wurtzite AlN in P63mc, Ge on Al's site next to a vacancy of N, net spin 1 μB at charge -1 and 0 μB at charge -2, in a metastable form at charge -1
functional: r²SCAN
remark: one charge is never the lowest (negative U); from an extrapolated curve; such barriers missed their lab check, and real ones can be far lower
classical capture barrier from the configuration-coordinate curves (hole capture at charge -2): 2.27 eV

beta-Ga2O3 in C2/m, C substitutional on O neighboring a vacant O site, O sites with 3 Ga ligands, mean bond length 1.91 Å, and 4 Ga ligands, mean bond length 2.01 Å, net spin moment 1 μB when the charge is +1 and 0 μB when it is 0, metastable geometry at charge 0
functional: DD-r²SCAN
remark: one charge is never the lowest (negative U); such barriers missed their lab check, and real ones can be far lower
classical capture barrier from the configuration-coordinate curves (electron capture at charge +1): 0.02 eV
Marcus capture barrier (electron capture at charge +1): 0.04 eV

ordered Hf0.5Zr0.5O2 in Pc, W substitutional on Hf neighboring a H interstitial, total magnetic moment 0 μB for q = +3 and 1 μB for q = +2
functional: HSE06
remark: the pair isn't bound at some charges; such barriers missed their lab check, and real ones can be far lower
classical capture barrier from the configuration-coordinate curves (electron capture at charge +3): 0.94 eV
Marcus capture barrier (electron capture at charge +3): 0.75 eV

α-Al2O3, Au substitutional on Al, total magnetic moment 1 μB for q = -1 and 0 μB for q = -2
functional: HISS
remark: from an extrapolated curve; such barriers missed their lab check, and real ones can be far lower
classical capture barrier from the configuration-coordinate curves (hole capture at charge -2): 2.31 eV

4H-CSi, Si antisite on the C site neighboring an O interstitial, C(h) site, total magnetization 1 μ_B (q = -1) and 0 μ_B (q = -2)
functional: HISS
remark: one charge is never the lowest (negative U); such barriers missed their lab check, and real ones can be far lower
classical capture barrier from the configuration-coordinate curves (electron capture at charge -1): 0.01 eV
Marcus capture barrier (electron capture at charge -1): 0.01 eV
Marcus capture barrier (hole capture at charge -2): 0.87 eV

tetragonal SrTiO3 in I4/mcm, Hg on Ti's site, net spin 0 μB at charge +2 and 1 μB at charge +1
functional: HISS
remark: one charge is never the lowest (negative U); depends on the cell's size; may include a distortion of the host itself; such barriers missed their lab check, and real ones can be far lower
classical capture barrier from the configuration-coordinate curves (electron capture at charge +2): 0.22 eV
Marcus capture barrier (electron capture at charge +2): 0.28 eV
classical capture barrier from the configuration-coordinate curves (hole capture at charge +1): 0.01 eV
Marcus capture barrier (hole capture at charge +1): 0.00 eV

monoclinic HfO2, C substitutional on O neighboring a Si substitutional on Hf, O site with 3 Hf ligands, mean bond length 2.08 Å, net spin moment 1 μB when the charge is +3 and 0 μB when it is +2
functional: DD-r²SCAN
remark: it has rearranged away from the named sites; the host also self-traps holes; such barriers missed their lab check, and real ones can be far lower
classical capture barrier from the configuration-coordinate curves (hole capture at charge +2): 0.51 eV
Marcus capture barrier (hole capture at charge +2): 0.48 eV

α-quartz O2Si in P3221, Al substitutional on Si neighboring an As substitutional on Si, total magnetic moment 1 μB for q = +1 and 0 μB for q = 0
functional: r²SCAN
remark: from an extrapolated curve; such barriers missed their lab check, and real ones can be far lower
classical capture barrier from the configuration-coordinate curves (hole capture at charge 0): 0.13 eV
Marcus capture barrier (hole capture at charge 0): 0.14 eV

hafnon (HfO4Si), Cu substitutional on Hf, total magnetic moment 1 μB for q = -2 and 0 μB for q = -3
functional: HISS
remark: such barriers missed their lab check, and real ones can be far lower
classical capture barrier from the configuration-coordinate curves (electron capture at charge -2): 0.35 eV
Marcus capture barrier (electron capture at charge -2): 0.32 eV

GaInO4Zn in P2/m, Li substitutional on Zn neighboring a Sn substitutional on In, with an ordered cation distribution, In sublattice site surrounded by 6 O at 2.19 Å on average, net spin moment 1 μB when the charge is +1 and 0 μB when it is 0, in a metastable geometry when it is +1
functional: HSE06
remark: the pair isn't bound at some charges; the carrier changes its orbital on the way; such barriers missed their lab check, and real ones can be far lower
classical capture barrier from the configuration-coordinate curves (electron capture at charge +1): 0.48 eV

monoclinic O2Zr in P21/c, C interstitial, total magnetic moment 0 μB for q = +2 and 1 μB for q = +1
functional: HISS
remark: one charge is never the lowest (negative U); the host also self-traps holes; such barriers missed their lab check, and real ones can be far lower
classical capture barrier from the configuration-coordinate curves (hole capture at charge +1): 0.91 eV
Marcus capture barrier (hole capture at charge +1): 1.15 eV

AsGa, Rh interstitial, total magnetic moment 2 μB for q = +1 and 1 μB for q = 0
functional: DD-r²SCAN
remark: from an extrapolated curve; such barriers missed their lab check, and real ones can be far lower
classical capture barrier from the configuration-coordinate curves (hole capture at charge 0): 0.39 eV

rutile TiO2 in P42/mnm, Ir on Ti's site, net spin 1 μB at charge 0 and 0 μB at charge -1
functional: r²SCAN
remark: depends on the cell's size; such barriers missed their lab check, and real ones can be far lower
classical capture barrier from the configuration-coordinate curves (electron capture at charge 0): 0.11 eV
Marcus capture barrier (electron capture at charge 0): 0.10 eV

β-N4Si3, O interstitial neighboring an O interstitial, spin magnetic moments of 0 and 1 μB in charge states -2 and -3, respectively, metastable in charge state -2
functional: r²SCAN
remark: a lower electronic state was found; one charge is never the lowest (negative U); the pair isn't bound at some charges; from an extrapolated curve; such barriers missed their lab check, and real ones can be far lower
classical capture barrier from the configuration-coordinate curves (electron capture at charge -2): 0.12 eV

bixbyite In2O3, F substitutional on O neighboring a vacant In site, In site with 6 O ligands, mean bond length 2.19 Å, net spin moment 1 μB when the charge is +1 and 0 μB when it is 0
functional: HISS
remark: one charge is never the lowest (negative U); the host also self-traps holes; such barriers missed their lab check, and real ones can be far lower
classical capture barrier from the configuration-coordinate curves (hole capture at charge 0): 0.11 eV
Marcus capture barrier (hole capture at charge 0): 0.09 eV

A-La2O3, Ge substitutional on La, total magnetic moment 0 μB for q = +1 and 1 μB for q = 0
functional: DD-r²SCAN
remark: one charge is never the lowest (negative U); from an extrapolated curve; such barriers missed their lab check, and real ones can be far lower
classical capture barrier from the configuration-coordinate curves (electron capture at charge +1): 0.01 eV
Marcus capture barrier (electron capture at charge +1): 0.02 eV

Si, substitutional Bi neighboring a F interstitial, total magnetic moment 0 μB for q = +2 and 1 μB for q = +1
functional: HSE06
remark: one charge is never the lowest (negative U); the pair isn't bound at some charges; such barriers missed their lab check, and real ones can be far lower
classical capture barrier from the configuration-coordinate curves (hole capture at charge +1): 0.25 eV

MgO, B substitutional on Mg, total magnetic moment 0 μB for q = +1 and 1 μB for q = 0
functional: r²SCAN
remark: from an extrapolated curve; such barriers missed their lab check, and real ones can be far lower
classical capture barrier from the configuration-coordinate curves (electron capture at charge +1): 0.11 eV
Marcus capture barrier (electron capture at charge +1): 0.11 eV
Marcus capture barrier (hole capture at charge 0): 1.11 eV

BN in F-43m, Mn substitutional on B, total magnetic moment 4 μB for q = 0 and 5 μB for q = -1
functional: r²SCAN
remark: such barriers missed their lab check, and real ones can be far lower
classical capture barrier from the configuration-coordinate curves (electron capture at charge 0): 1.45 eV
Marcus capture barrier (electron capture at charge 0): 1.73 eV
Marcus capture barrier (hole capture at charge -1): 2.04 eV

CdTe, Zr substitutional on Cd, total magnetic moment 0 μB for q = +2 and 1 μB for q = +1
functional: DD-r²SCAN
remark: from an extrapolated curve; such barriers missed their lab check, and real ones can be far lower
classical capture barrier from the configuration-coordinate curves (electron capture at charge +2): 0.34 eV

GaN, S substitutional on N neighboring a vacant Ga site, total magnetic moment 1 μB for q = -1 and 0 μB for q = -2
functional: HSE06
remark: such barriers missed their lab check, and real ones can be far lower
classical capture barrier from the configuration-coordinate curves (electron capture at charge -1): 0.18 eV
Marcus capture barrier (electron capture at charge -1): 0.21 eV
Marcus capture barrier (hole capture at charge -2): 0.67 eV

InP, As substitutional on In, total magnetic moment 0 μB for q = +2 and 1 μB for q = +1
functional: DD-r²SCAN
remark: from an extrapolated curve; such barriers missed their lab check, and real ones can be far lower
classical capture barrier from the configuration-coordinate curves (electron capture at charge +2): 0.40 eV

rutile O2Sn, C substitutional on O, total magnetic moment 0 μB for q = +6 and 1 μB for q = +5
functional: HISS
remark: it has rearranged away from the named sites; the same atoms are lower as another defect; one charge is never the lowest (negative U); an unsure charge correction; such barriers missed their lab check, and real ones can be far lower
classical capture barrier from the configuration-coordinate curves (hole capture at charge +5): 0.23 eV

bixbyite O3Y2, Bi substitutional on Y, 6-fold O-coordinated Y site, mean distance 2.28 Å, total magnetic moment 1 μB for q = -1 and 0 μB for q = -2, metastable configuration for q = -1
functional: r²SCAN
remark: one charge is never the lowest (negative U); such barriers missed their lab check, and real ones can be far lower
classical capture barrier from the configuration-coordinate curves (electron capture at charge -1): 0.01 eV
Marcus capture barrier (electron capture at charge -1): 0.01 eV

sinoite (N2OSi2), F substitutional on O, total magnetic moment 0 μB for q = +1 and 1 μB for q = 0
functional: DD-r²SCAN
remark: one charge is never the lowest (negative U); one vibration describes it poorly; such barriers missed their lab check, and real ones can be far lower
classical capture barrier from the configuration-coordinate curves (hole capture at charge 0): 1.90 eV

zincblende Si0.5Ge0.5 in F-43m, vacant Ge site neighboring a H interstitial, alloy with ordered site occupancy, spin-only moment 1 μ_B at charge state 0, 0 μ_B at charge state -1
functional: DD-r²SCAN
remark: the same atoms are lower as another defect; the spin is unsure; a lower electronic state was found; the carrier changes its orbital on the way; from an extrapolated curve; such barriers missed their lab check, and real ones can be far lower
classical capture barrier from the configuration-coordinate curves (electron capture at charge 0): 0.07 eV
Marcus capture barrier (electron capture at charge 0): 0.06 eV
Marcus capture barrier (hole capture at charge -1): 0.02 eV

OZn, Ru substitutional on Zn, spin magnetic moments of 0 and 1 μB in charge states +2 and +1, respectively, metastable in charge state +1
functional: r²SCAN
remark: a lower electronic state was found; from an extrapolated curve; such barriers missed their lab check, and real ones can be far lower
classical capture barrier from the configuration-coordinate curves (electron capture at charge +2): 0.11 eV
Marcus capture barrier (electron capture at charge +2): 0.11 eV
Marcus capture barrier (hole capture at charge +1): 0.00 eV